Computed values

BaTe₂ (barium ditelluride) in I4/mcm, electron trapped by its own lattice distortion | r2SCAN+rVV10 | trapping energy E_trap 0.01 eV | level position below the CBM 0.54 eV | lattice deformation energy 0.53 eV | hopping energy barrier E_hop 0.01 eV
3R-molybdenum diselenide, Se-site As (AsSe), Wyck. 3a, frac. coords. 0 0 0.42 | r2SCAN+rVV10 with HSE06 band edges | acceptor ionization energy (0/-1) 0.08 eV | (0/-1) level's depth below the conduction band minimum 1.33 eV
MgₓZn₁₋ₓSiP₂ (x = 0.25) in I4̄2d, random substitutional alloy | r²SCAN | volume 19 Å3/atom
(101̄1)-oriented SrSbAsO₆ surface in P312, 2 O termination above Sb, from the bulk band edges | HSE06 | conduction band minimum below the vacuum level 3.4 eV
(101̄0)-oriented InCuEr surface in P6̄2m, InCuEr termination above In | r²SCAN | vacuum work function 4.0 eV
K3Zn2F7 in I4/mmm, (101) surface, ending in half a plane of K over F, K and F, from the bulk band edges | HSE06 | ionization potential (IP) 7.1 eV
(101)-oriented ZnBa₂ surface in I4/mmm, half a plane of Zn termination above Ba | r2SCAN+rVV10 | mean in-plane tensile surface stress 0.2 N/m
AlInAs₂ in R3m, Al vacancy (VAl) | r2SCAN+rVV10 with HSE06 band edges (remark: further charges may be stable) | (+1/0) level relative to the valence band maximum 0.47 eV | donor ionization energy (+1/0) 0.92 eV | (0/-3) level relative to the valence band maximum 0.73 eV | (0/-3) level's depth below the conduction band minimum 0.65 eV